1. La2AgAuGa4 (space group Amm2): DFT (r2SCAN) polycrystalline transverse sound velocity 2.223 km s⁻¹, Debye temperature ΘD from the average sound velocity 266.4 K
2. AgGa2AsSeS (space group C2221): DFT (PBEsol) polycrystalline transverse sound velocity 2.174 km s⁻¹, Debye temperature ΘD from the average sound velocity 256.4 K
3. Ni4Au2Cu2Ag (space group Cm): EAM (force field) polycrystalline transverse sound velocity 1.551 km s⁻¹, Debye temperature ΘD from the average sound velocity 219.9 K
4. Zr3Mn3Ir3Si2Ge (space group Imm2): SevenNet-l3i5 (machine-learned potential) polycrystalline transverse sound velocity 1.780 km s⁻¹, Debye temperature ΘD from the average sound velocity 245.2 K
5. LaYMg5Cd (space group P4/mmm): DFT (PBEsol) polycrystalline transverse sound velocity 2.623 km s⁻¹, Debye temperature ΘD from the average sound velocity 300.0 K
6. ordered LaAl0.25Ga0.75 (space group C2/m): DFT (r2SCAN) polycrystalline transverse sound velocity 2.354 km s⁻¹, Debye temperature ΘD from the average sound velocity 264.0 K
7. LaYTe2O2 (space group Aea2): SevenNet-0 (machine-learned potential) polycrystalline transverse sound velocity 2.083 km s⁻¹, Debye temperature ΘD from the average sound velocity 247.1 K
8. Li3Lu3Se5S (space group Cm): DFT (r2SCAN) polycrystalline transverse sound velocity 2.215 km s⁻¹, Debye temperature ΘD from the average sound velocity 262.0 K
9. ordered Si0.125Ge0.875N2 (space group R-3): PET-OMat-S (machine-learned potential) polycrystalline transverse sound velocity 6.237 km s⁻¹, Debye temperature ΘD from the average sound velocity 990.5 K
10. Mg3ZnHf4N8 (space group C2): SevenNet-0+D3(BJ) (machine-learned potential) polycrystalline transverse sound velocity 2.860 km s⁻¹, Debye temperature ΘD from the average sound velocity 397.0 K
11. MgLuScB6 (space group P-6m2): PET-MAD-S 1.6 (machine-learned potential) polycrystalline transverse sound velocity 4.982 km s⁻¹, Debye temperature ΘD from the average sound velocity 749.1 K
12. Zr2NbTi3Ge2Si (space group Amm2): PET-MAD-S 1.6 (machine-learned potential) polycrystalline transverse sound velocity 3.402 km s⁻¹, Debye temperature ΘD from the average sound velocity 434.1 K
13. BaSr2Zn3O6 (space group C2): MACE-MPA-0 (machine-learned potential) polycrystalline transverse sound velocity 2.392 km s⁻¹, Debye temperature ΘD from the average sound velocity 314.6 K
14. Cd2Hg2ZnSe3S2 (space group Cm): Stillinger-Weber (force field) polycrystalline transverse sound velocity 2.105 km s⁻¹, Debye temperature ΘD from the average sound velocity 237.5 K
15. Sn5Si (space group Cmc21): DFT (r2SCAN) polycrystalline transverse sound velocity 2.154 km s⁻¹, Debye temperature ΘD from the average sound velocity 217.8 K
16. Mo6MnFeAl4C4 (space group Cm): PET-OMat-S (machine-learned potential) polycrystalline transverse sound velocity 3.604 km s⁻¹, Debye temperature ΘD from the average sound velocity 512.2 K